GeGaSbSe in P3m1, sheet, 1 layer by PET-OMAD-S+D3(BJ) (machine-learned potential) -> cleavage energy 0.5 J/m²
Na₂UTe₂O₁₀ in C2/m by HSEsol -> theoretical widest gap near the Fermi level 3.760 eV, theoretical gap between filled and empty levels 3.760 eV
Nb₂VSi₂(101) surface in P4/mbm, 12.4-Å-thick slab by BEEF-vdW -> work function 4.2 eV
NiBiSe in P2₁3 by TM -> density of states within about 0.4 eV of the Fermi level 0.500 states/eV per atom
LaYCo₂ in Amm2 by DFT-HSE06 -> density of states within about 0.4 eV of the Fermi level 0.541 states/eV per atom
Hf₃ZrCN₃ in Pm3̄m, neutral v_N, cell size N_atoms = 32 by DFT-r2SCAN -> density of states within about 0.4 eV of the Fermi level 0.288 states/eV per atom
NiAgCu₄Al₂(112̄0) surface in R3m, 8.3-Å-thick slab by SevenNet-0 (machine-learned potential) -> surface energy 1.1 J/m²
ZrSnO₄(010) surface in C2/c, 10.6-Å-thick slab by DFT-r2SCAN -> electron affinity 4.3 eV
PdNi2Sn4 in C2/m, (001) surface, 5.1 Å film by DFT-HSE06 (remark: doubtful: it includes the strain energy of another functional's geometry) -> surface energy 1.0 J/m²
ordered Sn₀.₁₈₇₅Ge₀.₄₃₇₅Si₀.₃₇₅ in R3m, neutral Geᵢ, cell size N_atoms = 48 by DFT-r2SCAN (remark: doubtful: the result may have an error that comes from the set-up or the analysis) -> largest shift of a host atom 3.942 Å
Ca₃Co₂O₆ in R3̄c, Pt_Co (site 1 of 2), 1/8 substitution by DFT-r2SCAN -> lattice constant a 9.020 Å, lattice constant c 10.54 Å, mean distance from the doped site to its 6 nearest neighbours 2.072 Å, change in volume per atom 1.232 %
Ti₈Co₂PdSb₄ in C2, Hf_Ti, 1/16 substitution by DFT-r2SCAN -> substitution energy 0.1 eV